First-principles data

According to ωB97X-D3(BJ), the reactant-side complex (gas-phase protolysis, Ti(CH$_{3}$O)$_{3}$Br + CH$_{3}$OH → Ti(CH$_{3}$O)$_{4}$ + HBr) (spin multiplicity 1) has a H-Br bond distance (bond that forms during the reaction) of 2.66 Å and a H–Br Mayer BO (bond made in the reaction) of 0.03.